Simulation summary

| formula | case | theory | result |
|---|---|---|---|
| monoclinic HfO2 | complex of Mg replacing Hf and Sc replacing Hf, charge 0, spin 1/2, about C1 symmetry, nucleus: Hf with 7 O at 2.05 to 2.31 Å, 3.12 Å from the atom with the most spin | hybrid DFT (HSE06) | net spin on the atom (in its Voronoi cell) -0.005 electrons; net d spin on the atom (in its PAW sphere) -0.005 electrons |
| 4H-SiC | complex of Be replacing Si and Sc replacing Si, 4H polytype, charge -2, spin 1/2, on the hexagonal site of Si and the quasi-cubic site of Si, about Cs symmetry, nucleus: Si with 4 C at 1.83 to 1.90 Å, 1.83 Å from the atom with the most spin, mean of 2 alike | DD-PBE0 on HSE06 geometries | net spin on the atom (in its Voronoi cell) 0.006 electrons |